amorphous In-Zn oxide (In:Zn = 1:5), Zn atom (neighbours O at 1.93, 1.95 and 2.02 Å; H at 1.75 Å; nearest metal Zn at 2.67 Å; 1.75 Å from the defect) at an O vacancy with one H 3.3 Å away (charge 0; as H on metal; the missing O was bonded to 4 Zn; the metals nearest to the vacant site are In at 1.8 Å, Zn at 2.0 Å, Zn at 2.1 Å, In at 2.5 Å and Zn at 3.4 Å) by LAK on r2SCAN geometries (remark: not checked against measurements; a learned potential made the glass; it may ionize in a larger cell; the isotropic part lacks core polarization; this form is never the stable one in HSE06) => isotropic ⁶⁷Zn hyperfine coupling constant -14.7 MHz, zinc-67 principal hyperfine parameter A of smallest magnitude -11.8 MHz, zinc-67 principal hyperfine parameter A of intermediate magnitude -15.4 MHz, ⁶⁷Zn hyperfine principal value (largest in magnitude) -16.9 MHz
Ga-Zn-O in the amorphous phase (Ga:Zn at. ratio 2:1), Zn atom (neighbours O at 1.88, 1.93 and 1.94 Å; nearest metal Ga at 2.84 Å; 2.52 Å from the defect) at an O vacancy (charge +1; the missing O was bonded to 2 Ga and 1 Zn; nearest metals Ga at 1.9 Å, Zn at 2.5 Å, Zn at 2.9 Å, Ga at 3.2 Å and Ga at 3.5 Å) by r²SCAN (remark: not checked against measurements; a learned potential made the glass; the isotropic part lacks core polarization; this form is never the stable one in HSE06) => isotropic ⁶⁷Zn hyperfine coupling constant 25.3 MHz, zinc-67 principal hyperfine parameter A of smallest magnitude 22.2 MHz, zinc-67 principal hyperfine parameter A of intermediate magnitude 23.3 MHz, ⁶⁷Zn hyperfine principal value (largest in magnitude) 30.5 MHz
amorphous indium gallium zinc oxide with an atomic ratio of In:Ga:Zn = 1:1:4, Zn atom (neighbours O at 1.94, 1.95 and 2.04 Å; H at 1.71 Å; nearest metal Ga at 2.76 Å; 1.71 Å from the defect) at an O vacancy holding one H (charge 0; as H on metal; the missing O was bonded to 1 In and 2 Zn; nearest metals Zn at 1.8 Å, Zn at 1.9 Å, In at 2.5 Å, Zn at 2.8 Å and In at 3.0 Å) by r²SCAN (remark: not checked against measurements; a learned potential made the glass; the isotropic part lacks core polarization; this form is never the stable one in HSE06) => isotropic ⁶⁷Zn hyperfine coupling constant 15.0 MHz, zinc-67 principal hyperfine parameter A of smallest magnitude 12.6 MHz, zinc-67 principal hyperfine parameter A of intermediate magnitude 14.4 MHz, ⁶⁷Zn hyperfine principal value (largest in magnitude) 18.1 MHz
low-density a-InGaZnO4 model with ρ = 5.53 g·cm⁻³, Zn atom (neighbours O at 1.85, 1.90 and 1.93 Å; nearest metal Ga at 3.01 Å; 2.41 Å from the defect) at an O vacancy with one H 2.4 Å away (charge 0; as H on metal; the missing O was bonded to 2 In and 1 Zn; the metals nearest to the vacant site are In at 1.9 Å, In at 2.3 Å, Zn at 2.4 Å, In at 3.2 Å and Zn at 3.3 Å) by r²SCAN (remark: not checked against measurements; a learned potential made the glass; the isotropic part lacks core polarization; this form is never the stable one in HSE06) => isotropic ⁶⁷Zn hyperfine coupling constant 1.8 MHz, zinc-67 principal hyperfine parameter A of smallest magnitude 0.1 MHz, zinc-67 principal hyperfine parameter A of intermediate magnitude 1.1 MHz, ⁶⁷Zn hyperfine principal value (largest in magnitude) 4.3 MHz
In-Zn-O in the amorphous phase (In:Zn at. ratio 1:1), Zn atom (neighbours O at 1.91, 1.93 and 2.00 Å; nearest metal Zn at 2.78 Å; 2.27 Å from the defect) at an O vacancy holding one H (charge 0; as H on metal; the missing O was bonded to 1 In and 2 Zn; nearest metals Zn at 1.6 Å, In at 2.1 Å, Zn at 2.3 Å, In at 2.9 Å and Zn at 3.4 Å) by r²SCAN (remark: not checked against measurements; a learned potential made the glass; the isotropic part lacks core polarization; this form is never the stable one in HSE06) => isotropic ⁶⁷Zn hyperfine coupling constant 102 MHz, zinc-67 principal hyperfine parameter A of smallest magnitude 93.0 MHz, zinc-67 principal hyperfine parameter A of intermediate magnitude 97.0 MHz, ⁶⁷Zn hyperfine principal value (largest in magnitude) 117 MHz